Simulation summary

Q: What does r2SCAN give for In4NPAs2 [P3m1] (+3% biaxial strain in the (10-10) plane, other dimensions held) (remark: without LO-TO splitting)?
A: The highest Γ-point phonon frequency is 471 cm-1.

Q: What does PBEsol give for LuVO4 [P2/c]?
A: The volumetric mass density is 7.433 g/cm³, the mean distance to the closest neighbouring atom is 1.845 Å, the a-axis lattice constant is 4.856 Å, the length of lattice vector b is 5.272 Å, the lattice parameter c is 5.099 Å and the angle between the a and c axes of the conventional cell is 97.08 deg.
When LuVO4 (zircon type, I41/amd) is measured, the density is 6.23 g/cm³.

Q: What does PBEsol give for Cu2ZnMg3Sr6 [Cmmm]?
A: The DOS near EF (about ±0.4 eV) is 0.805 states/eV per atom, the isotropic shear modulus μ (Hill approximation) is 16.06 GPa, the E_VRH is 39.90 GPa, the highest Γ-point phonon frequency of the simulation cell is 169.6 cm-1, the mixing energy relative to Sr2MgZn and Sr2MgCu in the P4/mmm structure is 3.102 meV per atom and the polycrystalline Poisson's ratio ν (Hill average) is 0.242.

Task: estimate the HSE06+D3(BJ) result for ZrAg2Cl6 [R-3] (-2% biaxial strain in the (0001) plane).
Answer: mean atomic volume 23.4 A^3/atom